First-principles data

mBJ run on V4KCs3N8 (P-4m2) (remark: doubtful) finished: hole effective mass (harmonic mean over directions) = 0.353 m_0
optB88-vdW run on Ti3Rh6Sn2Ge (Immm) finished: electronic DOS in a window of about ±0.4 eV centered on the Fermi energy = 0.572 states/eV per atom
hybrid DFT (HSE06) run on AlAgSe2O8 (C2/m) finished: theoretical largest energy gap near the Fermi level = 3.764 eV, theoretical energy separation between the highest filled and lowest empty states = 3.764 eV
SevenNet-l3i5 (machine-learned potential) run on Mn2SrC2 (I4/mmm) finished: GH = 47.11 GPa, VRH-averaged elastic modulus E = 123.3 GPa, second-order elastic constant C11 = 185.4 GPa, second-order elastic constant C12 = 79.68 GPa, second-order elastic constant C13 = 57.11 GPa, second-order elastic constant C33 = 206.9 GPa
PBEsol+D3 run on ZnHg2Te3 (I-4m2), (1 0 0) face, 11.2 Å thick (remark: doubtful: it includes the strain energy of another functional's geometry) finished: γ_surf = 0.4 J/m^2
DFT (r2SCAN) run on InSbSe2 (R-3m) finished: unit-cell parameter a = 4.201 Å, lattice parameter c = 21.44 Å
PET-OMat-S (machine-learned potential) run on CuAg3 (P4/nmm), neutral copper self-interstitial (Cu_i), Cu-rich case, periodic cell with 32 atoms finished: formation energy E_f = 2.1 eV
DFT (PBEsol) run on Ni5Pd2Pt2 (C2/m), (1 0 0) face, 5.2 Å thick finished: total magnetic moment per atom = 0.5 μ_B/atom
DFT (PBEsol) run on Nb11Ta, slab model of the (001) surface, thickness of about 15 Å, with substitution of the outermost Nb by W finished: mean NN distance = 2.733 Å, height difference Δz between the highest and lowest atoms = 12.52 Å, distance from a substituted site to the nearest host atom in the film = 2.606 Å
DFT (r2SCAN) run on TiRh3, (111) film, about 13 Å thick, with Ir for the outermost Rh finished: work function Φ = 5.0 eV
HSE06+D3(BJ) run on O3-CoO2 finished: highest spin moment of any atom = 1.083 Bohr magnetons
DFT (r2SCAN) run on Pb2MgSSe2 (Imm2), (1 0 0) face, 6.1 Å thick finished: valence band maximum below the vacuum level = 4.2 eV
DFT (r2SCAN) run on UNiAs2 (P4/nmm) finished: electronic DOS in a window of about ±0.4 eV centered on the Fermi energy = 0.860 states/eV per atom, spin polarization ratio near the Fermi energy = -1.00 %, highest spin moment of any atom = 2.027 Bohr magnetons
DFT (r2SCAN) run on AlGa6N3P4 (R3m), neutral antisite aluminum on the gallium sublattice (Al_Ga) (site 2 of 6), 42-atom simulation cell, with respect to the elemental phases finished: formation energy E_f = -0.4 eV
DFT (r2SCAN) run on PtCoF6 (P-31c) finished: unit-cell parameter a = 4.885 Å, lattice parameter c = 9.177 Å
hybrid DFT (HSE06) run on NbFeSr2O6 (P21/c), neutral oxygen-site vacancy (V_O) (site 3 of 3), 40-atom supercell (remark: not the ground state) finished: theoretical largest energy gap near the Fermi level = 1.099 eV, theoretical energy separation between the highest filled and lowest empty states = 0.000 eV, M_tot per cell = 18 Bohr magnetons, highest spin moment of any atom = 4.121 Bohr magnetons [lab value: undoped NbFeSr2O6 (cubic double perovskite, Fm-3m): band gap = 2.06 eV]
hybrid DFT (HSE06) run on BaLaBi (I4/mmm) finished: electronic DOS in a window of about ±0.2 eV centered on the Fermi energy = 0.879 states/eV per atom
DFT (r2SCAN) run on InPd2Ti (Fm-3m), (1 1 0) face, 11.2 Å thick finished: work function Φ = 4.3 eV
r2SCAN+rVV10 run on ZnCu3Y4 (P4/mmm) finished: mean atomic volume = 21 Å³ per atom
HSE12s run on Li14Mn2O9 (P-3) finished: total magnetic moment per atom = 0.4 μ_B/atom
hybrid DFT (HSE06) run on Al2Si2SO5 (Cm) finished: crystal density = 3.144 g/cm^3, mean NN distance = 1.753 Å, unit-cell parameter a = 4.919 Å, cell parameter along the b axis = 8.355 Å, lattice parameter c = 5.747 Å, conventional unit cell angle β = 96.48 deg
BEEF-vdW run on Tl4SrBaS4 (P2/m) finished: transverse acoustic velocity vT in polycrystalline form = 1.277 km s⁻¹, Debye temperature from elastic wave velocities = 130.0 K
DFT (PBEsol) run on Ag2Pt12ZrHf (I4/mmm) finished: crystal density = 18.84 g/cm^3, mean NN distance = 2.790 Å, unit-cell parameter a = 5.615 Å, lattice parameter c = 15.80 Å, average distance d_avg from Hf to the 12 nearest atoms = 2.791 Å, average distance d_avg from Zr to the 12 nearest atoms = 2.798 Å
r2SCAN+D3(BJ) run on In2IrO6 (Pnnm), (0 0 1) face, 13.1 Å thick finished: work function Φ = 5.0 eV
DSH run on CN (Pnnm) finished: theoretical largest energy gap near the Fermi level = 5.967 eV, theoretical energy separation between the highest filled and lowest empty states = 5.967 eV
rev-vdW-DF2 run on fluorite-type CoSi2 (Fm-3m), W substituting for Si, 1 in 16 finished: electronic DOS in a window of about ±0.4 eV centered on the Fermi energy = 0.358 states/eV per atom
DFT (PBEsol) run on AlRu3Ta2 (P4/mmm), (1 1 0) face, 8.8 Å thick finished: γ_surf = 2.4 J/m^2
DFT (r2SCAN) run on NbMoCr2N2 (P4mm) finished: electronic DOS in a window of about ±0.4 eV centered on the Fermi energy = 0.432 states/eV per atom
DFT (PBEsol) run on Ga5Sr6N (R-3c), neutral gallium-site vacancy (V_Ga) (3-fold site), 24-atom simulation cell, with respect to the elemental phases finished: formation energy E_f = 1.5 eV
hybrid DFT (HSE06) run on Sn2Si3C2Ge3 (I-4m2) (remark: doubtful: the average over energy may be far from the value at the Fermi level itself, and can even change the other way) finished: electronic DOS in a window of about ±0.4 eV centered on the Fermi energy = 0.048 states/eV per atom
DFT (r2SCAN) run on MgCs2Br4 (I4/mmm) finished: mean atomic volume = 37 Å³ per atom
r2SCAN+SOC run on VIr2Al8 (Immm), (001) surface, 16.6 Å film finished: work function Φ = 4.7 eV